First-principles data

| formula | symmetry | case | functional | result |
|---|---|---|---|---|
| w-aluminium nitride | - | titanium-on-aluminum substitution complexed with a beryllium-on-aluminum substitution, charge 0 | DFT-r2SCAN | Bader charge on a single Al atom at 3.7 Å from the defect centre 2.40 e; Bader charge on a single Al atom at 4.0 Å from the defect centre 2.40 e; average partial charge from Bader analysis of 2 aluminum atoms 4.3 Å away from the defect center 2.40 e; Bader charge on a single N atom at 4.3 Å from the defect centre -2.39 e; average partial charge from Bader analysis of 2 aluminum atoms 4.5 Å away from the defect center 2.40 e |
| alpha-aluminium oxide | R-3c, No. 167 | fluorine-on-oxygen substitution complexed with a calcium-on-aluminum substitution, charge -2 | DFT-r2SCAN | Bader charge on a single Al atom at 2.8 Å from the defect centre 2.52 e; mean Bader charge on the 2 O atoms in the lower-valued of 2 groups at 3.1 Å from the defect centre -1.69 e; O QTAIM charge (single atom, 3.1 Å from the defect centre, higher-valued of 2 site types there) -1.63 e; Bader charge on a single O atom at 3.4 Å from the defect centre -1.64 e; Bader charge on a single O atom at 3.6 Å from the defect centre -1.67 e |